Computed values

## MgZnO2 in Pmc2_1, substitutional silver impurity at the magnesium site, alloy with an ordered atomic arrangement
DD-RSH-CAM results
shortest Ag–O separation, defect charge +2: 2.10 Å
off-center displacement of Ag (charge state +2): 0.01 Å
shortest Ag–O separation, defect charge +1: 2.07 Å
off-center displacement of Ag (charge state +1): 0.19 Å
shortest Ag–O separation, defect charge 0: 2.06 Å
off-center displacement of Ag (charge state 0): 0.12 Å

## trigonal yttrium oxyfluoride, substitutional silver impurity at the yttrium site
DD-RSH-CAM results
shortest Ag–O separation, defect charge -2: 2.43 Å
off-center displacement of Ag (charge state -2): 0.08 Å
shortest Ag–O separation, defect charge -4: 2.58 Å
off-center displacement of Ag (charge state -4): 0.80 Å

## antiferroelectric lead zirconate, substitutional silver impurity at the zirconium site
HSE06 results
shortest Ag–O separation, defect charge +1: 2.00 Å
off-center displacement of Ag (charge state +1): 0.10 Å
shortest Ag–O separation, defect charge 0: 2.01 Å
off-center displacement of Ag (charge state 0): 0.07 Å
shortest Ag–O separation, defect charge -1: 2.01 Å
off-center displacement of Ag (charge state -1): 0.07 Å

## cubic dysprosium oxide, silver in an interstitial position
HSE06 results
remark: the guest may have taken a host atom's site; this charge state isn't settled
shortest Ag–O separation, defect charge -2: 2.41 Å